Calculated properties

a mean-field microkinetic model on optB88-vdW//rev-vdW-DF2 (worse than guessing on published processes) gives thermal ALD of molybdenum films on Mo(111) from MoCl5, with N2H4 as the second reactant (doses: 10 Pa for 2 s then 100 Pa for 10 s, with 5 s purges) (remark: this model missed its lab check; saturation is unsure, as dense layers rebuild the surface; no growth of Mo, with solid MoCl2 favoured; that may be false, as this functional puts deposition too far uphill) a net growth per cycle of molybdenum at a deposition temperature of 100 °C of 0.00 atoms/nm².

a mean-field microkinetic model on RPBE//rev-vdW-DF2 (worse than guessing on published processes) gives thermal ALD of Mo3Si on Si-terminated Mo3Si(110) using MoI4 and then Si2H6 (doses: 10 Pa for 2 s then 100 Pa for 10 s, with 5 s purges) (remark: this model missed its lab check; growth from the precursor alone may be false; some by-products' volatility is assumed; unlimited, CVD-like growth from an endless supply of gas, off the film's composition; the amount may depend on the film's assumed reach) a net growth per cycle of molybdenum at a deposition temperature of 200 °C of 41 atoms/nm² and a net growth per cycle of silicon at a deposition temperature of 200 °C of 82 atoms/nm².